Simulation summary

Compound & Space group & System & Functional & Remark & Result \\
\hline
Ag2MgSiSe2S2 & C2 & - & r2SCAN & - & volume 23.3 Å³ per atom \\
η-manganese(II) nitride & - & - & r²SCAN with spin-orbit coupling, self-consistent & - & self-consistent anisotropy constant K in r2SCAN -1.59 MJ/m³; self-consistent anisotropy energy per magnetic atom in r2SCAN -0.175 meV \\
orthorhombic Sr₃Au₈ & Immm, no. 71 & - & r2SCAN & - & density 11.45 g/cm³; energy above competing phases 32 meV/atom; cohesive energy 3.63 eV/atom; states at Fermi level 0.29 per eV per atom \\
orthorhombic thulium cobaltite & Pnma, no. 62 & - & derived from DFT (r²SCAN) & 4f levels left out & band gap of the r2SCAN run from which G0W0 starts 1.13 eV \\
monoclinic Li₄FeSbO₆ & C2, no. 5 & - & r²SCAN+U & - & formation energy -2.06 eV per atom \\
rhombohedral Co₄GaSn₃ & R3, no. 146 & (10-14) facet & r2SCAN & - & surface energy 1.01 J/m² \\
monoclinic yttrium oxyhydroxide & - & - & HSE06 & - & computed least direct gap 5.84 eV \\
cubic Mn₂CoAl & F-43m, no. 216 & - & r2SCAN & - & bulk modulus 106 GPa \\
orthorhombic LiCaN & Pnma, no. 62 & - & r2SCAN & - & net magnetic moment 0.00 μB per atom \\
rhombohedral CdInAsS & R3m, no. 160 & - & r2SCAN & - & density 5.13 g/cm³; energy above competing phases 20 meV/atom; cohesive energy 2.90 eV/atom \\
orthorhombic Ba₂HgS₃ & Pnma, no. 62 & - & r2SCAN & - & volume 28.5 Å³ per atom \\
LaNiAs2 & P4/nmm & (102) surface, no spin & r²SCAN+rVV10 & - & surface energy 1.04 J/m² \\
cubic Gd₁₂Co₆Pb & Im-3, no. 204 & - & r2SCAN & - & formation energy -0.14 eV per atom \\
triclinic C₁₁H₁₅BF₂ & P-1, no. 2 & - & HSE06+D3 & - & volume 8.6 Å³ per atom \\
hexagonal ScNi₃Si₂ & P6/mmm, no. 191 & - & r2SCAN & - & volume 12.9 Å³ per atom \\
tetragonal Cu₃AsO₄ & I-42m, no. 121 & - & r2SCAN & - & formation energy -0.72 eV per atom \\